Calculated properties

SiO2 on the polar faces of 4H-SiC, C atom (bonded to 1 P at 1.80 Å and 3 Si at 1.91 to 1.92 Å; bonded to the added P; 1.4 Å into the 4H-SiC from the interface at the Si face (0001) of 4H-SiC) at a Si dangling bond (backed by three C) with P in place of the Si (charge +1; spin moment 1 μB; 0.9 Å into the 4H-SiC from the interface at the Si face (0001) of 4H-SiC) in a stack by HSE06 (remark: one small model of the interface) -> ground-state C partial charge from intrinsic atomic orbitals -1.00 e